| formula | symmetry | theory | D_calc [g/cm^3] | decomposition energy ΔEd (compound minus competing phases) [meV atom⁻¹] | cohesive energy [eV per atom] |
|---|---|---|---|---|---|
| K3Cu3W2S7 | P21, #4 | DFT (r2SCAN) | 3.89 | 27 | 4.26 |